Within rSCAN, TaCr2Mn (space group F-43m) is found to have a DOS within ~0.2 eV of E_F of 0.516 states/eV per atom and an average Fermi velocity of 2.558 10⁵ m/s.
Within r2SCAN+SOC, CaPdAuAg (space group I-4m2) is found to have a DOS within ~0.2 eV of E_F of 0.252 states/eV per atom and an average Fermi velocity of 8.891 10⁵ m/s.
Within DFT-LDA, trigonal BaSi2 (space group P-3m1) is found to have a DOS within ~0.2 eV of E_F of 0.358 states/eV per atom and an average Fermi velocity of 5.956 10⁵ m/s.
Within r2SCAN+rVV10, PdNb2Te6 (space group C2/m) is found to have a DOS within ~0.2 eV of E_F of 0.274 states/eV per atom.
Within HISS, Y2TiRh3 (space group P4/mmm) (constrained to the Sc2TiRh3 lattice) is found to have a DOS within ~0.2 eV of E_F of 0.485 states/eV per atom.
AgCu2Al (space group I4/mmm) was studied in WC, where its DOS within ~0.2 eV of E_F equals 0.306 states/eV per atom and its average Fermi velocity equals 9.977 10⁵ m/s.
Within vdW-DF2, Ga4NP2Sb (space group P3m1) (uniaxially strained by -2% along [1-100]) is found to have a DOS within ~0.2 eV of E_F of 0.122 states/eV per atom.
Pt4Ag3 (space group I4/mmm) was studied in DFT-LDA, where its DOS within ~0.2 eV of E_F equals 1.012 states/eV per atom.
Within HSE06 hybrid DFT, SrGeP (space group P4/nmm) is found to have a DOS within ~0.2 eV of E_F of 0.240 states/eV per atom.
Within v2-sregTM, SrRu2GeAs (space group I4mm) ((001) in-plane biaxial strain of +2%) is found to have a DOS within ~0.2 eV of E_F of 0.482 states/eV per atom.
Within r2SCAN meta-GGA, ScGeS (space group P4/nmm) is found to have a DOS within ~0.2 eV of E_F of 0.317 states/eV per atom, an isotropic shear modulus μ (Hill approximation) of 58.42 GPa, an isotropic Young's modulus in the Voigt–Reuss–Hill (VRH) scheme of 144.9 GPa, a C11 of 204.7 GPa, a C12 of 55.87 GPa and a C13 of 38.93 GPa.
Within optB88-vdW, RuPtAl2 (space group Pmmm) is found to have a DOS within ~0.2 eV of E_F of 0.216 states/eV per atom and an average Fermi velocity of 7.787 10⁵ m/s.